DFT results

thermal ALD of Mo on Mo(110) from MoOCl3, then H2O, doses: 10 Pa for 2 s then 100 Pa for 10 s, with 5 s purges by a mean-field microkinetic model on RPBE//rev-vdW-DF2 (worse than guessing on published processes) (remark: this model missed its lab check; saturation is unsure, as dense layers rebuild the surface; etching; that may be false, as this functional puts deposition too far uphill; etching may be this functional's error) -> net Mo growth per cycle (400 °C) -3.4 atoms/nm²